Computed values

C2/c tantalum pentoxide (100)/P-31m barium antimonate (11-20), coincidence cell 2 | r²SCAN+rVV10 with HSE06 band edges | valence offset (film less substrate) 0.933 eV | conduction offset (film less substrate) 0.754 eV
P6₃/mmc indium monoselenide (0001)/P4₂/mmc platinum(II) sulfide (101) | r²SCAN+rVV10 with HSE06 band edges | valence offset (film less substrate) 0.146 eV | conduction offset (film less substrate) -0.299 eV
R-3 Y6WO12(10-11) on P3121 AlPO4(0001) | r²SCAN+rVV10 with HSE06 band edges | valence offset (film less substrate) 1.62 eV | conduction offset (film less substrate) -1.80 eV
Fm-3m RbBr(110) on Pmc21 ScAlN2(110) [wurtzite (10-10)], fit 2 | r²SCAN+rVV10 with HSE06 band edges | valence offset (film less substrate) -1.77 eV | conduction offset (film less substrate) -0.623 eV
F-43m beryllium sulfide (100)/F-43m zinc sulfide (100), coincidence cell 2 | r²SCAN+rVV10 with HSE06 band edges | valence offset (film less substrate) -0.437 eV | conduction offset (film less substrate) 0.237 eV
P6₃/mmc boron nitride (0001)/R-3m lithium cobalt oxide (0001) | r²SCAN+rVV10 with HSE06 band edges | valence offset (film less substrate) -2.12 eV | conduction offset (film less substrate) -0.852 eV
I-42d zinc tin phosphide (100)/I-4 CZTS(100) | r²SCAN+rVV10 with HSE06 band edges | valence offset (film less substrate) 0.0286 eV | conduction offset (film less substrate) 0.416 eV
R-3m KDyS₂(10-14)/Fm-3m germanium telluride (100) | r²SCAN+rVV10 with HSE06 band edges (remark: 4f levels left out) | valence offset (film less substrate) -2.29 eV | conduction offset (film less substrate) 0.593 eV
Cmc2₁ Bi₂GeO₅(110)/I-42d magnesium silicon arsenide (110) | r²SCAN+rVV10 with HSE06 band edges | valence offset (film less substrate) -2.38 eV | conduction offset (film less substrate) -0.608 eV
I41/a BaMoO4(101) on P-3m1 Ge2Sb2Te5(0001) | r²SCAN+rVV10 with HSE06 band edges | valence offset (film less substrate) -2.51 eV | conduction offset (film less substrate) 2.69 eV
P42/nmc ZrO2(100) on C2/c BiO2(100) | r²SCAN+rVV10 with HSE06 band edges | valence offset (film less substrate) -0.205 eV | conduction offset (film less substrate) 3.18 eV
R-3m strontium orthovanadate (0001)/P6₃/mmc molybdenum ditelluride (0001) | r²SCAN+rVV10 with HSE06 band edges | valence offset (film less substrate) -0.547 eV | conduction offset (film less substrate) 3.48 eV
Pn-3m cuprous oxide (110)/Fm-3m germanium telluride (110), coincidence cell 2 | r²SCAN+rVV10 with HSE06 band edges | valence offset (film less substrate) -1.11 eV | conduction offset (film less substrate) 0.558 eV
P3₁21 beryllium fluoride (10-11)/F-43m beryllium telluride (110) | r²SCAN+rVV10 with HSE06 band edges | valence offset (film less substrate) -7.28 eV | conduction offset (film less substrate) 1.41 eV
I-4 zinc indium selenide (100)/Pm-3m barium zirconate (100) | r²SCAN+rVV10 with HSE06 band edges | valence offset (film less substrate) -0.991 eV | conduction offset (film less substrate) -3.85 eV
P4₂/mnm cobalt(II) fluoride (100)/P6₃/mmc molybdenum ditelluride (0001) | r²SCAN+rVV10 with HSE06 band edges | valence offset (film less substrate) -2.65 eV | conduction offset (film less substrate) 1.11 eV